First-principles data

crystal, symmetry, expt., functional, remark, enthalpy of formation [eV per atom]
AuIn2, I4/mcm, AuIn2 (Fm-3m): formation enthalpy -18 kcal/mol (298.15 K), GGA-PBEsol, -, -0.18
WOF4, C2/c, "WOF4 (monoclinic, C2/m): formation enthalpy -2.4088 eV/atom (298 K)", HSE, doubtful: it includes the strain energy of another functional's geometry, -2.60
Ni2Ag2In5Bi, P3m1, -, r²SCAN+rVV10, -, 0.00
V4Ru3Co, P4/mmm, -, r²SCAN, doubtful: it includes the strain energy of another functional's geometry, -0.27